## KPd2O3 (R-3m)
DFT (PBEsol) results
remark: doubtful: it includes the strain energy of another functional's geometry
formation energy: -0.82 eV atom⁻¹

## Cs4NaAgTa2S8 (F222)
DFT (PBEsol) results
formation energy: -1.15 eV atom⁻¹